DFT results

Crystal  Case  Theory  Remark  Electric quadrupole interaction constant C_Q(⁶⁷Zn) [MHz]
low-density amorphous structure of InGaZnO4 at 5.24 grams per cubic centimetre  Zn atom (bonded to 4 O at 1.90 to 2.02 Å), defect-free, melt-quenched sample 7  LAK on r2SCAN geometries  such values missed their lab check; a learned potential made the glass  18.2